hybrid DFT (HSE06) run on monoclinic HfO2 [P21/c], molybdenum at the hafnium position (Mo_Hf), net spin 1 μB at charge +1 and 2 μB at charge 0 (remark: such barriers missed their lab check, and real ones can be far lower) finished: classical barrier to electron trapping by the defect in charge state +1, from configuration-coordinate curves = 0.99 eV, ΔEb for e⁻ capture (Marcus), initial charge state +1 = 1.09 eV